Computed values

Compound, Space group, System, experiment, Theory, Remark, Result
Ba2YInSe5, Cmc2_1, at 300 K, -, r2SCAN+rVV10, -, median phonon mean free path for heat conduction 22 nm; median vg (heat carriers) 1.7 km s⁻¹; median phonon scattering time for heat-carrying modes 13 ps
MgMn3O7, R-3, -, -, r2SCAN+U, -, phonon free energy at 50 K 81 meV atom⁻¹; phonon free energy at 100 K 81 meV atom⁻¹; phonon free energy at 200 K 76 meV atom⁻¹; phonon free energy at 298 K 65 meV atom⁻¹; phonon free energy at 600 K -2 meV atom⁻¹; phonon free energy at 1000 K -143 meV atom⁻¹
Zn2InTaN4, Pmn21, electrons, -, HSE06 + spin-orbit coupling, -, "Seebeck coefficient (1e+18 cm⁻³ doping, 900 K) -557 μV K⁻¹; Seebeck coefficient (1e+19 cm⁻³ doping, 900 K) -360 μV K⁻¹; Seebeck coefficient (1e+20 cm⁻³ doping, 900 K) -174 μV K⁻¹"
Co2(OH)3Br, C2/m, at 300 K, -, r2SCAN+U, -, frequency ω at which the normalized cumulative κL reaches 50% 58 cm⁻¹; frequency ω at which the normalized cumulative κL reaches 90% 115 cm⁻¹
Y2SnSe4, C2/m, electrons, -, r2SCAN + spin-orbit coupling, "The undoped crystal's own electrons and holes change the coefficient by 10 μV/K or more up to 10¹⁸ per cm³ at 900 K, and the second set's often at heavier doping and lower temperature too. Those values hang on the gap, and on giving electrons and holes the same relaxation time. r2SCAN usually makes a gap too narrow. HSE06 gives these bands a gap of 1.20 eV", maximum power factor per unit relaxation time (PF/τ) at 300 K 16 ×10¹⁰ W/(m K² s); maximum power factor per unit relaxation time (PF/τ) at 600 K 38 ×10¹⁰ W/(m K² s); maximum power factor per unit relaxation time (PF/τ) at 900 K 58 ×10¹⁰ W/(m K² s)
Y2SiO4(CO3), P-1, -, -, DFT (r2SCAN), -, specific heat cv at 298 K 0.544 J g⁻¹ K⁻¹
BiScTeO6, P-31c, -, -, DFT (r2SCAN), -, phonon free energy at 50 K 66 meV atom⁻¹; phonon free energy at 100 K 64 meV atom⁻¹; phonon free energy at 200 K 54 meV atom⁻¹; phonon free energy at 298 K 36 meV atom⁻¹; phonon free energy at 600 K -53 meV atom⁻¹; phonon free energy at 1000 K -227 meV atom⁻¹
Li3AsO4, Pmn21, -, "density 3.07 g/cm³ (orthorhombic, 288 K)", DFT (r2SCAN), -, ΔE_hull 0.0 meV atom⁻¹; cohesive energy Ec 4.46 eV/atom; mass density 3.20 g/cm3